DFT results

compound & space group & system & functional & relative surface-state contribution to the ballistic conductance (states with over 75% weight within 5 Å of the surface) [%] \\
\hline
titanium(III) nitride & #225 & free-standing (100) slab, 5.08 nm thick,, 24 atomic layers thick, [011] transport at 300 K, states projected onto atom-centered spheres & r²SCAN & 0.0 \\
molybdenum monophosphide & #187 & free-standing (0001) slab, 3.02 nm thick,, 19-atomic-layer slab, Mo termination on both surfaces, 300 K, current ∥ [11$\bar{2}$0], atomic-sphere projection & r²SCAN & 17 \\